DFT results

Crystal & Space group & Functional & Atomic volume [Å³/atom] \\
\hline
uranium chromium phosphide UCr₆P₄ & Pmmn & r2SCAN & 14.1 \\
barium copper phosphide BaCuP & Cmcm & r²SCAN+rVV10 & 27.5 \\
LaGaGe₂O₇ & P2₁/c & r2SCAN & 12.8 \\
intermetallic Ru₃RhAl₄ & P4/mmm & r2SCAN & 13.2 \\
intermetallic CuAg₂Zn₃ & C2/m & r2SCAN & 14.7 \\
PbNb2F11 & Ibam & r2SCAN & 15.7 \\
Sr6Cu3P5 & P42mc & r²SCAN+rVV10 & 28.9 \\
intermetallic Mg₁₅In₄Sn & P4/mmm & r2SCAN & 22.2 \\
intermetallic Y₂ScIr₄Ga₃ & P4̄m2 & r2SCAN & 18.6 \\
La4AgGa & P4/mcc & r2SCAN & 29.9 \\
Y6CoIr & Pmc21 & r2SCAN & 26.9 \\
lithium iron titanium oxide Li₅Fe₅Ti₂O₁₂ & C2 & r²SCAN+U & 9.4 \\